Simulation summary

Li3Ag in #225, +2.4% biaxial strain in the (001) plane; r2SCAN; near-Fermi-level density of states (DOS, window half-width ≈ 0.2 eV) 0.339 states/eV per atom; average Fermi velocity 8.451 10⁵ m/s; strain energy 0.789 meV atom⁻¹; mean in-plane stress σ∥ (positive = tensile) 0.276 GPa